{"compound": "IO2F", "space_group": "Cc", "method": "r2SCAN+D3(BJ)", "remark": "doubtful: it relaxed to a cell whose proportions differ from the given one's by over 8%; without LO-TO splitting", "highest-frequency Γ mode without LO–TO splitting [cm^-1]": 890}